First-principles data

Formula & Space group & Method & Result \\
\hline
Ti2VSi2Ge & Cmmm & PET-MAD-S 1.6 (machine-learned potential) & Hill-averaged shear modulus GH 33.59 GPa; modulus of elasticity (Hill average) 92.89 GPa; Poisson's ratio νH in the Hill approximation 0.383; longitudinal sound speed in the polycrystalline material 5.774 km s⁻¹; speed of sound (shear waves, polycrystal) 2.515 km s⁻¹; θD from elastic constants 347.9 K \\
Gd3GaO6 & R3 & PBEsol & Hill-averaged shear modulus GH 54.18 GPa; modulus of elasticity (Hill average) 144.3 GPa; highest zone-center phonon frequency of the computed cell 601.2 1/cm; maximum spin magnetic moment on a single atom 6.859 μB; energy relative to the composition-weighted average of Ga2O3 and Gd2O3 in their R-3c forms 59.47 meV/atom; Poisson's ratio νH in the Hill approximation 0.331 \\
Pt3S5O & R3 & HSE06+D3(BJ) & Hill-averaged shear modulus GH 49.79 GPa; modulus of elasticity (Hill average) 119.8 GPa; highest zone-center phonon frequency of the computed cell 461.6 1/cm; energy relative to the composition-weighted average of PtO2 and PtS2 in their P-3m1 forms 45.16 meV/atom; Poisson's ratio νH in the Hill approximation 0.203 \\
AcInSe2 & R-3m & PET-OMat-S (machine-learned potential) & Hill-averaged shear modulus GH 16.00 GPa; modulus of elasticity (Hill average) 41.07 GPa; elastic stiffness constant C11 58.88 GPa; elastic stiffness constant C12 20.76 GPa; elastic stiffness constant C13 21.93 GPa; elastic stiffness constant C33 41.04 GPa \\